First-principles data

compound	case	method	shortest K–O bond length, q = +1 [Å]	shortest K–O bond length, q = 0 [Å]
wurtzite beryllium oxide	interstitial K	hybrid DFT (HSE06)	2.11	2.11